Computed values

[r2SCAN on r2SCAN+rVV10 geometries] hydroxylated wurtzite ZnO(0001), with 5.6 bridging OH per nm², surface Zn atom (bonded to 4 O; 1.3 Å below the adsorbate-free surface's top heavy atom; one of 3 alike) beside reacted AlEt3 (split into C4H10Al (on O) and C2H5 (on Zn)), coverage 0.92 per nm² (remark: the slab has an unscreened polarization field; other products may be lower): Bader charge of Zn (ground state) = 1.29 e, Bader charge of Zn (with the core hole, counting its charge) = 1.88 e, range of the initial-state Zn 2p3/2 shifts over the like atoms (highest less lowest) = 0.40 eV